At the r²SCAN+rVV10 level, a surface Ru atom (bonded to 9 Ru, and to Cl and Hf of the adsorbate; level with the adsorbate-free surface's top heavy atom) beside intact adsorbed HfCp2Cl2 on adsorbate-free Ru (0001) facet (coverage 0.99 × 10¹⁴ cm⁻²) (remark: partly dissociated, with a bond stretched by over 18%) shows a min. Ru-Ru bond distance of 2.60 Å, a longest Ru–Ru bond length of 2.74 Å, an interatomic distance of the Ru-Cl bond (substrate to adsorbate) of 2.46 Å and an interatomic distance of the Ru-Hf bond (substrate to adsorbate) of 3.22 Å.